formula & functional & maximum volumetric magnetic entropy change for a field change of 5 T [mJ/(cm³ K)] & peak specific magnetic entropy change (ΔB = 5 T) [J/(kg K)] \\
\hline
pyrochlore Y2V2O7 & classical Monte Carlo in a field (on HSE06's couplings and r²SCAN+U's moments) & 35 & 6.6 \\